Simulation summary

O_i in a-InGaZnO4, at a site where it rests at charge 0 as a peroxide ion, with O bonded to Ga at 1.85 Å, In at 2.28 Å, In at 2.29 Å, and O bonded to Zn at 1.96 Å, In at 2.22 Å | HSE06 (relaxed in HSE06) (remark: a learned potential made the glass; not checked against measurements, and a related check on crystals missed; one site in one model) | (0/−) acceptor level below the conduction band 0.63 eV | (−/2−) double acceptor level below the conduction band 1.43 eV | (0/2−) transition level above the valence band 1.49 eV | (0/−) acceptor level above the valence band 1.89 eV | (−/2−) double acceptor level above the valence band 1.10 eV
HfF4(100), reaction Hf* + 4 F* + CH4(g) → Hf vacancy + HfF3(CH3)(g) + HF(g) at a top Hf atom (originally bonded to 6 F), 1.52 nm² cell | rev-vdW-DF2//r2SCAN+rVV10 (remark: r2SCAN+rVV10 missed its lab check on which materials etch) | overall reaction energy per atom removed 4.90 eV
α-cristobalite SiO2(101) with 4.9 single silanols per nm², etch step (*O)Si(OH)3 + H2O(g) + NH3(g) → *OH + NH3(g) + Si(OH)4(g) (H2O breaking the last Si-O back bond, with NH3 as the proton's relay; once the site has reacted with 2 H2O), 1.63 nm² cell | transition-state theory on r2SCAN+rVV10 (remark: this method missed its lab check on barriers; the products lie above the transition state) | log base 10 of the per-second reaction rate constant of the adsorbed species at 25 °C -6.1 | log base 10 of the per-second reaction rate constant of the adsorbed species at 250 °C 1.6 | log base 10 of the per-second reaction rate constant of the adsorbed species at 600 °C 5.7
interstitial O in the Ru(0001) subsurface, least strongly bound atom of the O adlayer (5.2 nm⁻², 3 per cell), lowest-energy site at a depth of up to 2.15 Å, other adatoms remaining on the surface | rev-vdW-DF2 | largest shift in a host atom's position caused by all oxygen atoms in the cell 0.78 Å | total strain energy of the substrate in the simulation cell, arising from all its O atoms 2.64 eV
the reaction Mo((CH3)3CN)2(C2H4)Cl* → Mo((CH3)3CN)2Cl* + C2H4* on Mo(110) | rev-vdW-DF2 | d(Mo–C) at the transition state for the bond being cleaved 3.18 Å | absolute value of the transition-state imaginary frequency, frozen slab 247 cm-1 | net Bader charge of the adsorbate at the transition state -1.96 e | zero-point vibrational energy correction to the forward reaction barrier -0.03 eV
monoclinic hafnia, point defect Rh_i, total magnetic moment 1 μB for q = +4 and 0 μB for q = +3 | HSE06 (remark: an unsure charge correction; such values missed their lab check) | luminescence band width at 0 K for capture of an electron by the defect with charge +4 0.50 eV
otherwise clean pseudomorphic Ge0.875Sn0.125(001)-2×1 on Ge (−1.9% in-plane strain), reaction H* + H* → H2(g) (recombinative desorption) at neighbouring atoms of two dimers in one row (Ge-H and Ge-H), 2.56 nm² slab cell | r2SCAN+rVV10 (remark: one random arrangement of the alloy) | ZPE correction to the barrier -0.09 eV
reaction Rh(C2H4)2(acac)(g) + 9 O2(g) → Rh(s) + 9 CO2(g) + 11/2 H2(g) + 2 H2O(g), acac: acetylacetonate | CCSD(T) with measured sublimation enthalpies | reaction enthalpy at 298 K -39.28 eV
HfZrO4 (space group Pc), Ga on Hf's site, polar orthorhombic phase, Hf and Zr in alternate (001) planes, charge 0, spin 1/2, about C1 symmetry, nucleus: O with 2 Hf at 2.02 to 2.23 Å and 1 Zr at 2.17 Å, 2.61 Å from the atom with the most spin | r2SCAN on HSE06 geometries (remark: a lower, rearranged state exists; in a test radical the isotropic part was over 25% off the all-electron value) | ¹⁷O A_iso -18.5 MHz | anisotropic ¹⁷O hyperfine coupling constant b (A∥ = a + 2b) -16.5 MHz
Al2O3-covered Si(001), model's 2 O atoms bonded to two Si and one Al in the amorphous Al2O3 in a stack | PBEsol on HSE06 geometries (remark: atoms' shifts narrowly missed their lab check; one small model of the interface) | mean initial-state O 1s core-level shift (CLS), referenced to the average BE inside the a-Al2O3 1.53 eV | lowest initial-state O 1s BE shift with respect to the average line position inside the a-Al2O3 1.45 eV | maximum initial-state O 1s core-level shift relative to the mean line inside the amorphous Al2O3 1.60 eV
*CH3C(CH)CH2 → *CH3C(CH)CH + *H on the Al/Ni-terminated NiAl(110) facet | harmonic transition-state theory on rev-vdW-DF2 (remark: this method missed its lab check on barriers) | base-10 logarithm of the forward reaction rate constant in s⁻¹ at 200 °C 7.7 | base-10 logarithm of the forward reaction rate constant in s⁻¹ at 300 °C 8.7 | base-10 logarithm of the forward reaction rate constant in s⁻¹ at 400 °C 9.5 | log10(k_rev/s⁻¹) at 300 °C, per site at unit coverages 7.8
S substituting for Si at the coincidence interface of Pnma NiSi(010) with Ta-terminated WC-type TaN(0001), areal solute density 1/1.42 nm⁻², commensurate 5:19 surface cells, θ = 7.4°, ε(TaN) = 3.5%, -3% | r2SCAN (remark: not checked against measurements; an idealized interface, with no sites tried inside the TaN; the fracture surfaces are metastable; the host has moments that may be an artifact; the conductor would break within itself first) | ΔEFS of a substitutional solute, bulk NiSi site to NiSi fracture surface (negative if bound) -2.69 eV
Si0.5Ge0.5(100)-(2×1) surface, each dimer atom capped by one Cl, etch step (*Si)2GeCl2 + Cl2(g) → (*Si)GeCl3 + *SiCl (Cl2 breaking the Ge-Si back bond; once the site has reacted with 1 Cl2), bonded neighbors of one Ge in the initial state: Cl (2.14 Å), Cl (2.24 Å), Si (2.37 Å), Si (2.46 Å), lateral cell area 1.22 nm² | transition-state theory on HSE06-D3(BJ)//r2SCAN+rVV10 (remark: r2SCAN+rVV10 missed its lab check on barriers; a lower path may exist; includes the strain of a crowded layer; one random arrangement of the alloy) | log10 of the reaction rate per free site (s⁻¹) from the gas at 1 Torr and 25 °C -7.1 | log10 of the reaction rate per free site (s⁻¹) from the gas at 1 Torr and 250 °C -3.1 | log10 of the reaction rate per free site (s⁻¹) from the gas at 1 Torr and 600 °C -0.8 | log10 of the kinetic constant in s⁻¹ for the adsorbed molecule passing over the barrier at 25 °C -0.8 | log10 of the kinetic constant in s⁻¹ for the adsorbed molecule passing over the barrier at 250 °C 4.4
a-Ta2O5 slab with 4.7 OH per nm² following the reaction MoCl5 → MoCl4(ads) + Cl(ads) (one O migrates from the surface onto Mo during relaxation of the product), reaction MoOCl4* + H2 → MoHOCl3* + HCl, 10 Pa gas pressure, 1.27 nm² cell | transition-state theory on optB88-vdW//r2SCAN+rVV10 (remark: not checked against measurements; one patch of a glass that a learned potential made; the precursor's own reaction is doubtful; the reference surface relaxed to a lower form; the slab has a lower form) | activation energy of the reaction from the adsorbed state, from the local Arrhenius slope at 250 °C 1.21 eV | log10 k_fwd (k_fwd in s⁻¹, adsorbed reactant) at 250 °C -1.6 | log10 of the reverse rate constant in s⁻¹ at 250 °C 9.8 | EA (Arrhenius) for volatile product desorption at 250 °C 0.39 eV | log10(k_des/s⁻¹) of the gaseous product at 250 °C 11.4 | log10 of the reaction probability per impingement at T = 250 °C -13.9
beta-gallium(III) oxide (space group C2/m, no. 12), Va_O–C_O pair, q = -2, at one 4-coordinate O site and one 3-coordinate O site, point group C1 | PBEsol at r2SCAN's lattice | average distance between the defect C atom and 2 neighboring Ga atoms 1.902 Å
Si(100)-(2×1), with one OH and one H on each dimer, and every OH on the same side of the row, reaction OH* + aniline → NHPh* + H2O, 1.18 nm² cell | rev-vdW-DF2//r2SCAN+rVV10 (remark: not checked against measurements) | reaction energy before product desorption, relative to the separated reactants -0.31 eV | reaction energy between isolated reactants and isolated products 0.28 eV | by-product desorption energy 0.59 eV